* previously adsorbate-free noncrystalline HfO2 surface in which 7.5 oxygen atoms per nm² have been exchanged for sulfur, 1.20 nm² cell: r²SCAN+rVV10 (remark: a rebuilt layer, which a real surface needn't reach; one patch of a glass that a learned potential made; the slab may be too thin) back bonds broken per computational cell 3
* Si0.5Ge0.5(100)-(2×1), with one Cl on each dimer atom, after replacing 3.3 Cl per nm² by F, 1.23 nm² cell: r²SCAN+rVV10 (remark: one random arrangement of the alloy) back bonds broken per computational cell 0.0
* initially clean Al(100) after adsorption of 0.8 O atoms per nm², 1.27 nm² cell: r²SCAN+rVV10 (remark: a rebuilt layer, which a real surface needn't reach) back bonds broken per computational cell 8
* initially bare Pd(111), after adsorbing 3.8 H per nm², 0.79 nm² cell: r²SCAN+rVV10 (remark: its electronic state is in doubt; r2SCAN+rVV10's magnetism here may be an artefact) back bonds broken per computational cell 0.0